When C$_{O}$-Li$_{i}$ in low quartz (silicon(IV) oxide) (in its lowest form at each charge) is calculated with HSE06 (remark: the supercell may bias an open shell's anisotropy; not checked against measurements), the formation energy sensitivity to equibiaxial tensile strain in the (001) plane for the defect with charge 0, ∂E$_{form}$/∂ε is -43 meV/%, the strain derivative of the defect formation energy for uniaxial stress along [100] (tensile strain positive), charge state 0, minimum over defect orientations is -47 meV/% and the maximum ∂E$_{form}$/∂ε over orientations, uniaxial tension along [100] with lateral relaxation, charge state 0 is 5 meV/%. When N$_{O}$-V$_{La}$ in rhombohedral perovskite lanthanum aluminum oxide (in its lowest form at each charge) is calculated with r2SCAN (remark: rough, as the host's stress is far from linear; the supercell may bias an open shell's anisotropy; not checked against measurements), the formation energy shift per percent of tensile biaxial (001) strain, q = -3, at E$_{F}$ = E$_{V}$ is 5 meV/%, the minimum ∂E$_{form}$/∂ε over orientations, uniaxial tension along [100] with lateral relaxation, charge state -3, Fermi level at E$_{v}$ is -40 meV/% and the formation energy change per unit tensile strain under [100] uniaxial stress, highest value over orientations, q = -3, E$_{F}$ at the valence band maximum is 22 meV/%. When Mg$_{Si}$-Ti$_{Si}$ in β-trisilicon tetranitride (in its lowest form at each charge) is calculated with r2SCAN (remark: the supercell may bias an open shell's anisotropy; not checked against measurements), the formation energy shift per percent of tensile biaxial (001) strain, q = -1, at E$_{F}$ = E$_{V}$ is -363 meV/%, the minimum ∂E$_{form}$/∂ε over orientations, uniaxial tension along [100] with lateral relaxation, charge state -1, Fermi level at E$_{v}$ is -128 meV/% and the formation energy change per unit tensile strain under [100] uniaxial stress, highest value over orientations, q = -1, E$_{F}$ at the valence band maximum is -84 meV/%. When Ga on Hf's site next to W on Hf's site in HfZrO4 in Pc (an ordered alloy, in its lowest form at each charge) is calculated with DD-r2SCAN (remark: the supercell may bias an open shell's anisotropy; not checked against measurements), the formation energy sensitivity to equibiaxial tensile strain in the (001) plane for the defect with charge 0, ∂E$_{form}$/∂ε is 83 meV/% and the strain coefficient of the formation energy for uniaxial stress along [100], tension positive, charge state q = 0 is -2 meV/%. When a rhenium-for-tin substitution in rutile tin(IV) oxide (lowest formation energy configuration for each q) is calculated with HSE06 (remark: the supercell may bias an open shell's anisotropy; not checked against measurements), the formation energy shift per percent of tensile biaxial (001) strain, q = +1, at E$_{F}$ = E$_{V}$ is 81 meV/% and the dE_f/dε (uniaxial stress ∥ [100], tensile ε > 0, q = +1, E$_{F}$ = E$_{VBM}$) is 17 meV/%. We ran r2SCAN on C$_{O}$-Ta$_{Hf}$ in baddeleyite-type hafnium dioxide (in its lowest form at each charge) (remark: the supercell may bias an open shell's anisotropy; not checked against measurements) and found that its formation energy shift per percent of tensile biaxial (001) strain, q = -2, at E$_{F}$ = E$_{V}$ is -89 meV/% and its dE_f/dε (uniaxial stress ∥ [100], tensile ε > 0, q = -2, E$_{F}$ = E$_{VBM}$) is -123 meV/%. We ran HSE06 on Mg$_{Al}$-Mg$_{Al}$ in theta-aluminium oxide (in its lowest form at each charge) (remark: the supercell may bias an open shell's anisotropy; not checked against measurements) and found that its formation energy shift per percent of tensile biaxial (001) strain, q = +1, at E$_{F}$ = E$_{V}$ is -366 meV/% and its dE_f/dε (uniaxial stress ∥ [100], tensile ε > 0, q = +1, E$_{F}$ = E$_{VBM}$) is -143 meV/%. We ran DD-r2SCAN on Fe$_{Ga}$-S$_{O}$ in beta-gallia (in its lowest form at each charge) (remark: the supercell may bias an open shell's anisotropy; not checked against measurements) and found that its formation energy sensitivity to equibiaxial tensile strain in the (001) plane for the defect with charge 0, ∂E$_{form}$/∂ε is -145 meV/% and its strain coefficient of the formation energy for uniaxial stress along [100], tension positive, charge state q = 0 is -12 meV/%. We ran DD-r2SCAN on Si on Hf's site next to a vacancy of Hf in HfSiO4 in I41/amd (in its lowest form at each charge) (remark: the supercell may bias an open shell's anisotropy; not checked against measurements) and found that its formation energy shift per percent of tensile biaxial (001) strain, q = -1, at E$_{F}$ = E$_{V}$ is 30 meV/%, its minimum ∂E$_{form}$/∂ε over orientations, uniaxial tension along [100] with lateral relaxation, charge state -1, Fermi level at E$_{v}$ is -33 meV/% and its formation energy change per unit tensile strain under [100] uniaxial stress, highest value over orientations, q = -1, E$_{F}$ at the valence band maximum is 61 meV/%.